Calculated properties

Q: What does DFT-r2SCAN give for Sn3InY12 (P4/mmm)?
A: The density of electronic states g(E) within roughly 0.4 eV on either side of the Fermi level is 1.301 states/eV per atom.

Q: What does vdW-DF-cx give for FeLiI4 (P2/m) (ferromagnetic)?
A: The density of electronic states g(E) within roughly 0.4 eV on either side of the Fermi level is 0.846 states/eV per atom, the spin polarization ratio near the Fermi energy is -25.97 % and the highest spin magnetic moment among all atomic sites is 3.448 μB.

Task: estimate the MS-B86bl result for Al3In3P5Sb (P3m1).
Answer: density of electronic states g(E) within roughly 0.4 eV on either side of the Fermi level 0.074 states/eV per atom

Q: What does DFT-HSE06 give for Al6Rh2IrCo2Ru (Pmm2) (Pmm2 site ordering, fraction of unlike pairs = 50%)?
A: The density of electronic states g(E) within roughly 0.4 eV on either side of the Fermi level is 0.132 states/eV per atom.

Q: What does DFT (LDA) give for PtCo3Se4S4 (C2/m)?
A: The density of electronic states g(E) within roughly 0.4 eV on either side of the Fermi level is 0.653 states/eV per atom.

Q: What does HISS give for La4SbS7 (P-4m2)?
A: The density of electronic states g(E) within roughly 0.4 eV on either side of the Fermi level is 0.174 states/eV per atom.

Q: What does MS0 give for Hg6Sr2RaAs6 (P-31m) (remark: doubtful)?
A: The density of electronic states g(E) within roughly 0.4 eV on either side of the Fermi level is 0.093 states/eV per atom.

Q: What does DFT-PBEsol give for Zn7S5Se2 (R-3m) (at 4 GPa)?
A: The density of electronic states g(E) within roughly 0.4 eV on either side of the Fermi level is 0.195 states/eV per atom.